DFT results

Br6 Na2 Ru1 [R-3] | optPBE-vdW | E_f: -1.12 eV per atom
Ag9 Ni1 Ta2 [P4/mmm], at the lattice parameters of Ta2Pt9Ni | PBEsol (remark: doubtful) | net magnetization: 0.15 μB/atom
Co1 Nb2 Ru3 [Cmmm] | RPA@PBEsol (remark: doubtful: it includes the strain energy of another functional's geometry) | E_f: -0.18 eV per atom
Ni3Pb [Pm-3m] | BLYP | V/N: 14.8 Å3/atom
RhSn2 [Cmce], +2% biaxial strain in the (010) plane | TM | average DOS within approximately ±0.4 eV of the Fermi level: 0.388 states/eV per atom
ordered Sb2S0.5Se0.5Te2 [Cm] | r²SCAN+D3(BJ) | V/N: 30.2 Å3/atom
Hf1 Pt1 S2 Se2 [Cm] | rVV10 | arithmetic mean of the Voigt and Reuss shear moduli: 13.64 GPa | Young's modulus E in the Hill approximation: 36.31 GPa | isotropic Poisson ratio (VRH): 0.332
Al3 In2 N8 Y3 [P2/m] | PBEsol (remark: doubtful) | hole effective mass mh* harmonically averaged over directions: 0.661 m_0
Hf1 Mo2 N5 Ti2 [R-3m] | r²SCAN | average DOS within approximately ±0.2 eV of the Fermi level: 0.506 states/eV per atom
NbAl6 [C2/m], +1.6% uniaxial strain along [001] | LDA | calculated band gap: 0.00 eV
Nb3Cu [Cmmm] | SevenNet-0 (machine-learned potential) | arithmetic mean of the Voigt and Reuss shear moduli: 24.43 GPa | Young's modulus E in the Hill approximation: 69.27 GPa | isotropic Poisson ratio (VRH): 0.418 | longitudinal sound velocity vl (polycrystalline): 4.560 km s⁻¹ | speed of sound (shear waves, polycrystal): 1.715 km s⁻¹ | Debye temperature ΘD from the average sound velocity: 224.8 K
S2 Se4 Sn1 Ta2 [P3m1] | MS0 | average DOS within approximately ±0.2 eV of the Fermi level: 0.523 states/eV per atom